Computed values

Compound & Symmetry & Case & Functional & Remark & Result \\
\hline
4H-silicon carbide & No. 186 & Be(Si)–Ti(Si), lowest-energy structure taken separately for each charge & DFT (r2SCAN) & not checked against measurements & Ω_rel for q = -1 with EF at the valence-band maximum 4.6 Å³; V_rel (q = -1, EF = CBM) 4.2 Å³; strain derivative of the defect formation energy, dE_f/dε, for biaxial tension in the (001) plane, q = -1, EF at the VBM -132 meV/%; rate of change of the formation energy with uniaxial-stress tensile strain along [100], q = -1, Fermi energy at the valence band edge, lowest value over orientations -68 meV/%; formation energy change per unit tensile strain under [100] uniaxial stress, highest value over orientations, q = -1, EF at the valence band maximum -39 meV/% \\
alpha-alumina & No. 167 & N(O)–Si(Al), lowest-energy structure taken separately for each charge & hybrid DFT (HSE06) & not checked against measurements & Ω_rel for q = -2 with EF at the valence-band maximum 12.4 Å³; V_rel (q = -2, EF = CBM) -4.0 Å³; strain derivative of the defect formation energy, dE_f/dε, for biaxial tension in the (001) plane, q = -2, EF at the VBM -531 meV/%; rate of change of the formation energy with uniaxial-stress tensile strain along [100], q = -2, Fermi energy at the valence band edge, lowest value over orientations -195 meV/%; formation energy change per unit tensile strain under [100] uniaxial stress, highest value over orientations, q = -2, EF at the valence band maximum -174 meV/% \\
wurtzite gallium nitride & - & Ca(Ga)–V(N), lowest-energy structure taken separately for each charge & DFT (r2SCAN) & not checked against measurements & Ω_rel for q = +2 with EF at the valence-band maximum 14.8 Å³; V_rel (q = +2, EF = CBM) 26.2 Å³; strain derivative of the defect formation energy, dE_f/dε, for biaxial tension in the (001) plane, q = +2, EF at the VBM -370 meV/%; rate of change of the formation energy with uniaxial-stress tensile strain along [100], q = +2, Fermi energy at the valence band edge, lowest value over orientations -130 meV/%; formation energy change per unit tensile strain under [100] uniaxial stress, highest value over orientations, q = +2, EF at the valence band maximum -122 meV/% \\
rutile germanium dioxide & No. 136 & Cl(O)–V(O), at the lowest point of the migration energy curve & DFT-PBEsol & the pair may not be bound; a rival form or path lies close; not checked against measurements & Ω_rel for q = +3 with EF at the valence-band maximum 16.2 Å³; V_rel (q = +3, EF = CBM) 41.0 Å³ \\
Ti2AlN & P63/mmc & Cl trapped at a vacancy of Al, Cl next to 3 Ti & DFT (r2SCAN) & rough, from a coarse k-mesh & relaxation volume ΔV_rel 4.0 Å³ \\
tetragonal niobium trialuminide & No. 139 & interstitial S (Sᵢ) diffusion, highest saddle point for 3D diffusion, S coordinated by 4 Al and 2 Nb, host Al displaced from lattice sites & DFT (r2SCAN) & rough, from a coarse k-mesh & relaxation volume ΔV_rel 23.4 Å³ \\
α-calcium fluoride & - & Inᵢ, at the lowest point of the migration energy curve & DFT-PBEsol & depends on the cell's size; a rival form or path lies close; not checked against measurements & Ω_rel for q = +1 with EF at the valence-band maximum 31.1 Å³; V_rel (q = +1, EF = CBM) 41.9 Å³ \\
cubic iron & No. 229 & Clᵢ, ferromagnetic state, another low-lying configuration, 5-fold Fe-coordinated Cl, offset by 1.47 Å from the nearest ideal Fe position & RPBE & rough, from a coarse k-mesh & relaxation volume ΔV_rel 23.8 Å³ \\
β-Si3N4 & P63/m & Mg on Si's site next to interstitial H, in its lowest form at each charge & DD-r2SCAN & not checked against measurements & relaxation volume ΔV_rel of the 0 charge state 10.7 Å³ \\
hexagonal vanadium nitride & No. 187 & Clᵢ, energetically most favorable site, Cl dislodges N and takes its place, 6 V and 9 N around Cl, host N moved off regular sites & DFT (r2SCAN) & rough, from a coarse k-mesh & relaxation volume ΔV_rel 20.7 Å³ \\
β-gallium oxide & - & Ca(Ga)–Si(Ga), lowest-energy structure taken separately for each charge & HSEsol & not checked against measurements & Ω_rel for q = +1 with EF at the valence-band maximum 7.8 Å³; V_rel (q = +1, EF = CBM) 14.9 Å³ \\
cubic Y2O3 & Ia-3 & Ca on Y's site next to Hf on Y's site, in its lowest form at each charge & DD-r2SCAN & not checked against measurements & Ω_rel for q = +1 with EF at the valence-band maximum -4.7 Å³; V_rel (q = +1, EF = CBM) 0.0 Å³ \\
orthorhombic disilicon dinitride oxide & No. 36 & N(O)–N(O), lowest-energy structure taken separately for each charge & DD-r2SCAN & not checked against measurements & relaxation volume ΔV_rel of the 0 charge state 9.5 Å³; dE_f/dε for biaxial strain in the (001) plane, tension positive, q = 0 -169 meV/%; dE_f/dε (uniaxial stress ∥ [100], tensile ε > 0, q = 0) -16 meV/% \\
zinc-blende GaAs & F-43m & Mg on Ga's site next to Si on Ga's site, in its lowest form at each charge & DFT (r2SCAN) & - & relaxation volume ΔV_rel of the 0 charge state 3.9 Å³; biaxial strain coefficient of the defect formation energy ((001) plane, tensile positive), lowest value over all orientations, charge state 0 -27 meV/%; (dE_f/dε_∥)_max over orientations, (001) biaxial strain, tension positive, q = 0 -17 meV/%; strain sensitivity of the defect formation energy under [110] uniaxial tensile stress, signed minimum over orientations (q = 0) -15 meV/%; maximum ∂E_form/∂ε over orientations, uniaxial tension along [110] with lateral relaxation, charge state 0 -7 meV/% \\
face-centered cubic gold & - & S(Au) & DFT-PBEsol & this method missed its lab check & relaxation volume ΔV_rel 1.3 Å³; biaxial strain coefficient of the formation energy, (111) plane, tensile strain positive -9 meV/%; minimum ∂E_form/∂ε over orientations, uniaxial tension along [100] with lateral relaxation -2 meV/%; strain sensitivity of the defect formation energy under [100] uniaxial tensile stress, signed maximum over orientations 0 meV/% \\
monoclinic ZrO2 & P21/c & Cl on O's site next to Y on Zr's site, in its lowest form at each charge & DD-r2SCAN & not checked against measurements & relaxation volume ΔV_rel of the 0 charge state 7.4 Å³; dE_f/dε for biaxial strain in the (001) plane, tension positive, q = 0 -359 meV/%; dE_f/dε (uniaxial stress ∥ [100], tensile ε > 0, q = 0) -30 meV/% \\
monoclinic hafnium oxide & No. 14 & Nb(Hf)–Sn(Hf), lowest-energy structure taken separately for each charge & hybrid DFT (HSE06) & not checked against measurements & relaxation volume ΔV_rel of the 0 charge state -1.3 Å³ \\
zinc-blende InP & F-43m & Ag on In's site, in its lowest form at each charge & DFT (r2SCAN) & - & relaxation volume ΔV_rel of the 0 charge state -6.2 Å³; dE_f/dε for biaxial strain in the (001) plane, tension positive, q = 0 24 meV/%; strain sensitivity of the defect formation energy under [110] uniaxial tensile stress, signed minimum over orientations (q = 0) 12 meV/%; maximum ∂E_form/∂ε over orientations, uniaxial tension along [110] with lateral relaxation, charge state 0 12 meV/% \\
rutile SnO2 & P42/mnm & In on Sn's site next to N on O's site, in its lowest form at each charge & hybrid DFT (HSE06) & not checked against measurements & Ω_rel for q = +3 with EF at the valence-band maximum 11.4 Å³; V_rel (q = +3, EF = CBM) 37.9 Å³ \\
V & Im-3m & F trapped at a vacancy, F next to 5 V & DFT (r2SCAN) & run without spin, though r2SCAN would give the crystal moments; rough, from a coarse k-mesh & relaxation volume ΔV_rel -0.9 Å³ \\
orthorhombic dimolybdenum carbide & No. 60 & sulfur trapped by the molybdenum vacancy, S with 4 Mo and 2 C neighbors, host C shifted to off-lattice positions & DFT (r2SCAN) & rough, from a coarse k-mesh & relaxation volume ΔV_rel 3.6 Å³ \\
HZO & No. 7 & W(Hf)–V(O), ordered alloy, ground-state structure in each charge state & DFT (r2SCAN) & not checked against measurements & Ω_rel for q = +3 with EF at the valence-band maximum -1.8 Å³; V_rel (q = +3, EF = CBM) 4.4 Å³ \\
Al2La & Fd-3m & interstitial N next to a vacancy of Al & DFT (r2SCAN) & - & Ω_rel (supercell size: 192 sites) 7.3 Å³; shortest defect–Al distance 1.85 Å; N–vacancy-centre distance 2.68 Å; net atomic charge of the N defect atom from Bader analysis -2.19 e \\
orthorhombic nickel monosilicide & No. 62 & oxygen trapped by the silicon vacancy, O adjacent to 1 Si and 3 Ni & DFT (r2SCAN) & rough, from a coarse k-mesh & relaxation volume ΔV_rel 1.8 Å³ \\
hexagonal vanadium disilicide & No. 180 & Brᵢ, energetically most favorable site, Br dislodges Si and takes its place, 5 V and 9 Si around Br, host Si moved off regular sites & DFT (r2SCAN) & rough, from a coarse k-mesh & relaxation volume ΔV_rel 27.8 Å³ \\
zinc-blende AlAs & F-43m & Be on Al's site next to interstitial H, in its lowest form at each charge & DFT (r2SCAN) & not checked against measurements & relaxation volume ΔV_rel of the 0 charge state -0.7 Å³; dE_f/dε for biaxial strain in the (001) plane, tension positive, q = 0 4 meV/%; strain sensitivity of the defect formation energy under [110] uniaxial tensile stress, signed minimum over orientations (q = 0) -11 meV/%; maximum ∂E_form/∂ε over orientations, uniaxial tension along [110] with lateral relaxation, charge state 0 15 meV/% \\
alpha-quartz silica & No. 154 & Ga(Si)–Liᵢ, lowest-energy structure taken separately for each charge & hybrid DFT (HSE06) & not checked against measurements & relaxation volume ΔV_rel of the 0 charge state 16.2 Å³; dE_f/dε for biaxial strain in the (001) plane, tension positive, q = 0 -79 meV/%; strain sensitivity of the defect formation energy under [100] uniaxial tensile stress, signed minimum over orientations (q = 0) -50 meV/%; maximum ∂E_form/∂ε over orientations, uniaxial tension along [100] with lateral relaxation, charge state 0 -14 meV/% \\
diamond cubic silicon & No. 227 & Sn(Si)–Zn(Si), lowest-energy structure taken separately for each charge & DD-r2SCAN & - & Ω_rel for q = -2 with EF at the valence-band maximum 12.6 Å³; V_rel (q = -2, EF = CBM) 18.0 Å³; strain derivative of the defect formation energy, dE_f/dε, for biaxial tension in the (001) plane, q = -2, EF at the VBM -98 meV/%; rate of change of the formation energy with uniaxial-stress tensile strain along [110], q = -2, Fermi energy at the valence band edge, lowest value over orientations -49 meV/%; formation energy change per unit tensile strain under [110] uniaxial stress, highest value over orientations, q = -2, EF at the valence band maximum -43 meV/% \\
cubic magnesium oxide & No. 225 & Sbᵢ, at the lowest point of the migration energy curve & DFT-PBEsol & not checked against measurements & Ω_rel for q = -1 with EF at the valence-band maximum 52.7 Å³; V_rel (q = -1, EF = CBM) 43.0 Å³ \\
orthorhombic Al₆Re & No. 63 & Nᵢ–V(Al), vacancy on the 8g Al site, in a hole beside the vacant site & DFT (r2SCAN) & - & Ω_rel (supercell size: 224 sites) 9.8 Å³; shortest defect–Al distance 1.80 Å; N–vacancy-centre distance 3.09 Å \\
diamond (carbon) & - & O(C)–Sn(C), lowest-energy structure taken separately for each charge & DFT (r2SCAN) & - & Ω_rel for q = -1 with EF at the valence-band maximum 19.8 Å³; V_rel (q = -1, EF = CBM) 18.9 Å³; minimum dE_f/dε over defect orientations for biaxial tensile strain in the (001) plane, q = -1, EF at the VBM -1072 meV/%; (dE_f/dε_∥)_max over orientations, (001) biaxial strain, tension positive, q = -1, EF = E_VBM -861 meV/%; rate of change of the formation energy with uniaxial-stress tensile strain along [110], q = -1, Fermi energy at the valence band edge, lowest value over orientations -706 meV/%; formation energy change per unit tensile strain under [110] uniaxial stress, highest value over orientations, q = -1, EF at the valence band maximum -190 meV/% \\
cubic cobalt & No. 225 & P at a vacancy trap site, FM, P coordinated by 12 Co & RPBE & rough, from a coarse k-mesh & relaxation volume ΔV_rel -2.7 Å³ \\